Simulation summary

Calculations on ordered Sn₀.₅Si₀.₂₅Ge₀.₂₅O₂ [I4̄m2] with HISS yield an average electron effective mass of 0.30 m_e.

Calculations on Sn3SSe3Te2 [P3m1] with rVV10 yield an average volume per atom of 28.2 Å³/atom.

Calculations on V₂Fe [P3̄m1] (at 2.5 GPa) with HSE06 yield a calculated bandgap of 0.00 eV.

With r2SCAN, we obtain for Zr₂TaSi₂ [P4/mbm] a calculated bandgap of 0.00 eV.

Calculations on ordered AgBTe₀.₅SSe₀.₅ [C2] with LDA yield a heat of formation of -0.16 eV per atom.

With vdW-DF2, we obtain for GaAlSe2 [P-6m2] a softest optical mode frequency at q = 0 (negative if unstable) of 20.36 cm⁻¹.

With r2SCAN0, we obtain for Li4GaBr5 [I4/m] an average volume per atom of 23.0 Å³/atom.

Calculations on YHOSe [P2₁/m] (-3% (001) biaxial strain) with DD-r2SCANH yield a calculated bandgap of 3.55 eV.

With PBEsol, we obtain for Sr2GeSe3 [P-3m1] a crystal density of 4.934 g/cm^3, a mean nearest-neighbour distance of 2.977 Å, a length of lattice vector a of 4.253 Å, a unit-cell edge length c of 10.41 Å and an average Ge-site bond length (6 nearest neighbors) of 2.887 Å.

With rev-vdW-DF2, we obtain for Ag₂HgSnS₂Te₂ [C2] (remark: doubtful: the gap is so narrow that the bands may be crossed or inverted) a calculated bandgap of 0.07 eV.

With B3PW91, we obtain for MgCaO₂ [Pmmn] a calculated minimum direct band gap of 6.249 eV.

With LDA, we obtain for Ga₂NAs [P3m1] (-1% (0001) biaxial strain) an average volume per atom of 15.9 Å³/atom.

With r2SCAN, we obtain for In4Al2P3Sb3 [P3m1] (-1.6% uniaxial strain along [11-20]) a length of lattice vector a of 4.319 Å, a unit-cell edge length c of 21.22 Å, a crystal density of 4.760 g/cm^3, a mean nearest-neighbour distance of 2.568 Å, a shortest Al–X distance (X in the first shell) of 2.363 Å and a d_max from Al to its first coordination shell of 2.668 Å.

Calculations on ScAgGa [Imm2] with r2SCAN yield a D(E) averaged from about 0.4 eV below to about 0.4 eV above EF of 0.501 states/eV per atom.

With r2SCAN, we obtain for ordered Cu₂ZnSnSe₃.₅S₀.₅ [P1] a heat of formation of -0.48 eV per atom.

With optB86b-vdW, we obtain for La2ZnPdO6 [R-3] an average electron effective mass of 1.54 m_e.

With HSE06+D3(BJ), we obtain for ordered Zr₀.₅Ti₀.₅S₂ [P3̄m1] a calculated minimum direct band gap of 1.220 eV.

With PBEsol, we obtain for Cs₃Ag₂Cl [P4/mmm] (remark: without LO-TO splitting) a top zone-centre optical mode of 111 cm⁻¹.

With r2SCAN, we obtain for CdInAsS [R3m] (fixed CdInPS cell) a calculated minimum direct band gap of 0.680 eV.

With GW (G0W0@HSE06), we obtain for BaSrSn2S4 [P2/m] a calculated bandgap of 2.03 eV.

Calculations on Li6NCl3 [P-3m1] with r2SCAN yield a calculated bandgap of 2.60 eV.

Calculations on IrPdO₂ [R3̄m] with PBEsol yield a resistivity ρ at 300 K of 21.2 micro-ohm cm.

Calculations on ScTiO [P4/nmm] with OFR2 yield an average volume per atom of 13.1 Å³/atom.

With r2SCAN, we obtain for ordered YCo₂Al₀.₅Ga₁.₅ [Amm2] (remark: without LO-TO splitting) a top zone-centre optical mode of 380 cm⁻¹.

Calculations on KS [P6₃/mmc] with HSE06 (remark: without LO-TO splitting) yield a top zone-centre optical mode of 474 cm⁻¹.

Calculations on BeZn2O3 [Imm2] with r2SCAN yield a heat of formation of -2.02 eV per atom.

With PBEsol, we obtain for Ti₃Al [Pmmn] a λ of 0.481 and a 300 K electron mean free path of 2.280 nm.

With HSE06, we obtain for MgTi₂Au₃ [P4/mmm] a D(E) averaged from about 0.2 eV below to about 0.2 eV above EF of 0.486 states/eV per atom, a spin polarization P close to the Fermi level of 14.65 % and a largest local magnetic moment (spin contribution) of 0.892 μ_B.

Calculations on Ti4MoPd3 [P4/mmm] with r2SCAN yield an average volume per atom of 15.6 Å³/atom.

With PBEsol, we obtain for Ru₂NiAl₃ [P3̄m1] (+3% (0001) biaxial strain) a calculated bandgap of 0.00 eV.

Calculations on CrC₂ [P6/mmm] (fixed CrB₂ cell) with HSE06 yield a D(E) averaged from about 0.2 eV below to about 0.2 eV above EF of 0.323 states/eV per atom, a spin polarization P close to the Fermi level of -0.05 % and a largest local magnetic moment (spin contribution) of 3.086 μ_B.

Calculations on FeGeO₃ [Pmma] (fixed CuGeO₃ cell) with r2SCAN+rVV10 yield a magnetization M of 0.80 μB per atom.